Simulation summary

DFT (PBEsol) predicts that Bi substituting for Ta (3-fold site) in Ta2NbN3 (space group P-6) (25% Bi) has a density of states N(E) averaged over approximately E_F ± 0.4 eV of 0.254 states/eV per atom.
DFT (LDA) predicts that Zr substituting for Ti in TiSi (space group Cmmm) (12.5% Zr) has a density of states N(E) averaged over approximately E_F ± 0.4 eV of 0.577 states/eV per atom.
DFT (r2SCAN) gives a cadmium atom occupying a gallium lattice site in InGaNSb (space group R3m) (1/7 substitution) a density of states N(E) averaged over approximately E_F ± 0.4 eV of 0.213 states/eV per atom.
DFT (PBE) gives a neutral N vacancy (site 2 of 2) in δ-MoN (space group P63mc) (32-atom cell) a density of states N(E) averaged over approximately E_F ± 0.4 eV of 0.442 states/eV per atom.